Simulation summary

- Ba1 La2 O5 Pt1 [P4/mbm]: r2SCAN density 8.08 g/cm³, energy above competing phases -41 meV/atom, cohesive energy 6.21 eV/atom
- Be4 Cd1 Te5 [I-4m2]: r²SCAN+rVV10 density 5.31 g/cm³, energy above competing phases 34 meV/atom, cohesive energy 3.38 eV/atom